Simulation summary

When Mg3SbN in Pm-3m is calculated with diffusion Monte Carlo on cohesion (with LDA's fixed nodes, against r2SCAN), the diffusion Monte Carlo correction to the cohesive energy is -0.14 eV/atom.

We ran diffusion Monte Carlo on cohesion (with LDA's fixed nodes, against r2SCAN) on α-beryllium chloride in Ibam, No. 72 and found that its diffusion Monte Carlo correction to the cohesive energy is -0.06 eV/atom.

When YZrO2N in P63cm is calculated with diffusion Monte Carlo on cohesion (with LDA's fixed nodes, against r2SCAN), the diffusion Monte Carlo correction to the cohesive energy is 0.11 eV/atom.

When strontium dicarbide (SrC₂) in C2/m, No. 12 is calculated with diffusion Monte Carlo on cohesion (with LDA's fixed nodes, against r2SCAN+rVV10), the diffusion Monte Carlo correction to the cohesive energy is -0.11 eV/atom.

When Ba₂Sb₂O₇ in Imma, No. 74 is calculated with diffusion Monte Carlo on cohesion (with LDA's fixed nodes, against r2SCAN), the diffusion Monte Carlo correction to the cohesive energy is 0.05 eV/atom.

We ran diffusion Monte Carlo on cohesion (with LDA's fixed nodes, against r2SCAN) on the cesium rubidium arsenide CsRb₂As in Fm3̄m, No. 225 and found that its diffusion Monte Carlo correction to the cohesive energy is 0.08 eV/atom.

When Cs₉C₂N₂I₇ in Immm, No. 71 is calculated with diffusion Monte Carlo on cohesion (with LDA's fixed nodes, against r2SCAN), the diffusion Monte Carlo correction to the cohesive energy is 0.17 eV/atom.

We ran diffusion Monte Carlo on cohesion (with LDA's fixed nodes, against r2SCAN) on Li2C2 in Immm and found that its diffusion Monte Carlo correction to the cohesive energy is 0.05 eV/atom.

We ran diffusion Monte Carlo on cohesion (with LDA's fixed nodes, against r2SCAN) on Na₃BI₆ in C2/m, No. 12 and found that its diffusion Monte Carlo correction to the cohesive energy is 0.02 eV/atom.

When the sodium scandium telluride NaScTe₂ in R3̄m, No. 166 is calculated with diffusion Monte Carlo on cohesion (with LDA's fixed nodes, against r2SCAN+rVV10), the diffusion Monte Carlo correction to the cohesive energy is -0.18 eV/atom.

We ran diffusion Monte Carlo on cohesion (with LDA's fixed nodes, against r2SCAN+rVV10) on Te₂SeO₉ in P3̄c1, No. 165 and found that its diffusion Monte Carlo correction to the cohesive energy is -0.44 eV/atom.

When lithium hexafluoroarsenate (LiAsF₆) in R3̄, No. 148 is calculated with diffusion Monte Carlo on cohesion (with LDA's fixed nodes, against r2SCAN+rVV10), the diffusion Monte Carlo correction to the cohesive energy is -0.01 eV/atom.

We ran diffusion Monte Carlo on cohesion (with LDA's fixed nodes, against r2SCAN) on the yttrium scandium oxide Y₃ScO₆ in R3̄, No. 148 and found that its diffusion Monte Carlo correction to the cohesive energy is 0.14 eV/atom.

We ran diffusion Monte Carlo on cohesion (with LDA's fixed nodes, against r2SCAN) on Si₂B₁₁P in Cm, No. 8 and found that its diffusion Monte Carlo correction to the cohesive energy is -0.14 eV/atom.

We ran diffusion Monte Carlo on cohesion (with LDA's fixed nodes, against r2SCAN+rVV10) on Sc2ZrO4F2 in Pbca and found that its diffusion Monte Carlo correction to the cohesive energy is -0.16 eV/atom.

We ran diffusion Monte Carlo on cohesion (with LDA's fixed nodes, against r2SCAN) on MgBeSe₂O₈ in P4̄, No. 81 and found that its diffusion Monte Carlo correction to the cohesive energy is -0.05 eV/atom.

When BaCaCl4F16 in I-4 is calculated with diffusion Monte Carlo on cohesion (with LDA's fixed nodes, against r2SCAN+rVV10), the diffusion Monte Carlo correction to the cohesive energy is -0.39 eV/atom.

When silicon diiodide (SiI₂) in R3̄, No. 148 is calculated with diffusion Monte Carlo on cohesion (with LDA's fixed nodes, against r2SCAN), the diffusion Monte Carlo correction to the cohesive energy is 0.04 eV/atom.

When MgBaNaKI₆ in Cc, No. 9 is calculated with diffusion Monte Carlo on cohesion (with LDA's fixed nodes, against r2SCAN), the diffusion Monte Carlo correction to the cohesive energy is 0.06 eV/atom.

When calcite-type aluminum orthoborate is calculated with diffusion Monte Carlo on cohesion (with LDA's fixed nodes, against r2SCAN), the diffusion Monte Carlo correction to the cohesive energy is -0.04 eV/atom.

When Al3SiBC4 in R3m is calculated with diffusion Monte Carlo on cohesion (with LDA's fixed nodes, against r2SCAN), the diffusion Monte Carlo correction to the cohesive energy is 0.00 eV/atom.